Calculated properties

cubic ZrNH (F$\bar{4}$3m, No. 216) was studied in DFT-r2SCAN, where its largest principal effective mass of holes equals 0.93 mₑ and its splitting between the spin-up and spin-down valence band maxima equals 0.00 eV.